DFT results

formula	symmetry	system	functional	result
RbOsF$_6$	R-3m	-	r2SCAN+D3(BJ)	largest on-site spin moment 1.672 μ_B
Cs2VI3F	Immm	+3% uniaxial strain along [010]	r²SCAN	largest on-site spin moment 2.452 μ_B; strain energy 3.639 meV/atom; uniaxial normal stress (compression negative) 1.008 GPa